crystal, case, functional, remark, result
monoclinic HfO₂, "Nb_Hf, M_tot = 0 μ_B at q = +1, M_tot = 1 μ_B at q = 0", DFT-HSE06, -, mass-weighted displacement ΔQ between the charge states (+1/0) 1.36 amu^½ Å; largest displacement of an atom between the charge states (+1/0) 0.10 Å
diamond cubic Si, "Mg_Si, M_tot = 2 μ_B at q = 0, M_tot = 1 μ_B at q = -1", DFT-HSE06, the spin is unsure, mass-weighted displacement ΔQ between the charge states (0/-1) 1.42 amu^½ Å; largest displacement of an atom between the charge states (0/-1) 0.10 Å